Formula  Space group  Functional  Result
orthorhombic LaFe6Al6  Immm  r²SCAN  resistivity–mean free path product along the worst axis 28.2 ×10⁻¹⁶ Ω m²; charge-current spin polarization Pj 48 %
rhombohedral Ti2Pd3In2  R-3m  r²SCAN  resistivity–mean free path product along the worst axis 39.4 ×10⁻¹⁶ Ω m²
orthorhombic Y6CuS4  Cmcm  r²SCAN  resistivity–mean free path product along the worst axis 36.6 ×10⁻¹⁶ Ω m²
MgCo4Ga11  P2/m  r²SCAN  resistivity–mean free path product along the worst axis 74.4 ×10⁻¹⁶ Ω m²
orthorhombic Pt2SnSb  Pmma  r²SCAN  resistivity–mean free path product along the worst axis 13.4 ×10⁻¹⁶ Ω m²
tetragonal GdCo2B2C  I4/mmm  r²SCAN  resistivity–mean free path product along the worst axis 34.4 ×10⁻¹⁶ Ω m²
orthorhombic ordered Cu3Sn0.5Si0.5  Pmm2  r²SCAN  resistivity–mean free path product along the worst axis 12.3 ×10⁻¹⁶ Ω m²
Hf3Pd4Zn4  Immm  r²SCAN  resistivity–mean free path product along the worst axis 33.1 ×10⁻¹⁶ Ω m²